Calculated properties

HSE06 hybrid DFT predicts that the point defect Zn_{i} in 4H-carborundum (4H phase, in the +2 charge state) has an on-site force constant of Zn along the softest direction of 21.9 eV/Å², an intermediate principal value of the onsite force-constant tensor Φ_ii of the zinc atom of 21.9 eV/Å² and an on-site force constant of Zn along the stiffest direction of 22.3 eV/Å².